| Compound | Space group | Case | Functional | ΔH$_f$ [eV/atom] |
|---|---|---|---|---|
| CaGaI$_3$ | No. 62 | - | r2SCAN | -1.23 |
| KNbTeO$_6$ | No. 46 | - | PBEsol | -1.92 |
| La$_3$CdAlS$_7$ | No. 173 | - | r2SCAN | -1.99 |
| K$_5$Pt$_2$Au(HSO$_3$)$_2$(SO$_3$)$_2$Cl$_4$ | No. 1 | - | r2SCAN | -1.45 |
| Pt$_5$Au$_3$Zn$_4$ | No. 10 | - | LDA | -0.33 |
| VCu$_4$ | No. 87 | spin-restricted | r2SCAN | 0.14 |
| Zn$_2$SiS$_4$ | No. 121 | - | HSE06 | -0.86 |
| LiBe2BO4 | I-42m | - | r2SCAN | -2.73 |